formula & space group & case & method & remark & result & experiment \\
\hline
Ag16Al7Ga8PrSe32 & P1 & - & HSEsol & - & formation energy -0.68 eV/atom & - \\
(011)-oriented LiAgGa$_2$O$_4$ surface & Pc & - & r²SCAN & may be polar & surface energy 1.11 J/m2 & - \\
Zr6O11 & Pmm2 & (012) surface & r²SCAN & - & surface energy 1.32 J/m2 & - \\
GdAg$_{16}$In$_{14}$GaSe$_{16}$S$_{16}$ & P1 & - & r²SCAN+rVV10 & the magnetic order is undecided & largest atomic moment 6.97 μB; magnetisation 0.05 T; lead of parallel spins over the best other order 0.0 meV per magnetic atom & - \\
LaReO$_4$(CO$_3$) & P2$_1$ & - & r²SCAN+rVV10 & - & volume 14.8 Å³/atom & - \\
Cs$_4$GeSiAs$_4$ & I222 & gap: HSE06, wavelength: 589, thickness: 500 & r²SCAN with independent particles and HSE06's gap, where absorption reaches 1 per μm & by direct transitions alone, 0.55 eV above the indirect gap & photon energy at which absorption reaches 1 per μm 2.11 eV & - \\
YSc$_3$Se$_6$ & R3 & neutral V$_{\mathrm{Se}}$ defect & r²SCAN+rVV10 & - & change of the net moment by a vacancy 0.00 μB & - \\
(010)-oriented Th$_2$Ni$_2$In surface & Cmmm & - & r²SCAN & on (010), nearest to Ni and Th & energy of CH4's fragments side by side in r2SCAN -0.18 eV & - \\
V$_4$W$_5$S & Cmcm & - & GGA-PBEsol & - & bulk modulus 259 GPa & - \\
Ba$_8$Ta$_{15}$TcO$_{47}$F & P1 & - & r²SCAN & - & calculated band gap 2.31 eV & - \\
Rb$_3$Nd$_3$SeS$_5$ & P6$_3$ & - & DD-r²SCANH & 4f levels left out & calculated band gap 3.94 eV & - \\
GaTeCl & Pnnm & - & HSE & - & calculated band gap 3.03 eV & - \\
(111)-oriented NiPd$_3$Be$_4$ surface & P4/mmm & no spin & r²SCAN & - & surface energy 2.03 J/m2 & - \\
KTaO$_3$ & Pm$\bar{3}$m & - & r²SCAN & - & electronic permittivity by r2SCAN 4.91 & electronic permittivity 4.592 \\
Cs$_2$CuAlCl$_6$ & P$\bar{1}$ & - & HSE & - & formation energy -1.73 eV/atom & - \\
PbGaF7 & Imma & - & r²SCAN+rVV10 & - & shear modulus 23 GPa; Young's modulus 57 GPa & - \\
(311)-oriented YCu$_4$Au surface & F$\bar{4}$3m & - & r²SCAN & - & surface energy 1.54 J/m2 & - \\
(311)-oriented HfTa$_2$C$_2$ surface & Fddd & - & r²SCAN & - & work function 3.65 eV & - \\
(010)-oriented Zr$_2$Nb$_3$AlGeSi$_2$ surface & Pnma & - & r²SCAN & - & adsorption energy of whole CH4 in r2SCAN -0.10 eV & - \\
Co2Ir3 & C2/m & (101) surface & r²SCAN & - & work function 4.41 eV & - \\
(102)-oriented Pt$_7$Al surface & P4/mbm & - & r²SCAN & - & adsorption energy of whole H2O in r2SCAN -0.80 eV & - \\
Cu16Mg7PtSi8Se24S8 & Cm & - & r²SCANh & - & calculated band gap 0.80 eV & - \\
Sr$_2$YPaO$_6$ & P2$_1$/c & - & r²SCAN & - & shear modulus 62 GPa; Young's modulus 161 GPa & - \\
MgHf6N3S6 & P-31m & (0001) surface & r²SCAN & - & surface energy 0.60 J/m2 & - \\